Simulation summary

InAl2P3 (space group P3m1), -3.6% biaxial strain in the (0001) plane by DFT (PBEsol) => relative change in the (0001) interplanar spacing 2.197 %
Ru5Nb2Ta2Ti (space group P4/mmm, No. 123) by r2SCAN meta-GGA => cell parameter a 3.063 Å, c 16.59 Å, theoretical density 11.74 g cm⁻³, mean NN distance 2.690 Å, shortest Ta–X distance (X in the first shell) 2.664 Å, longest Ta–neighbour distance in the first coordination sphere 3.386 Å
theta-Al2O3 (space group C2/m) by DFT (PBEsol) => hole conductivity effective mass (directional harmonic mean) 4.205 m₀, maximum zone-centre phonon frequency ω_max of the modelled cell 815.9 cm^-1
SnCdSb2 (space group P3m1, No. 156), uniaxial strain ε = +3% along [0001] by vdW-DF-C09 => average volume per atom 35.5 Å^3/atom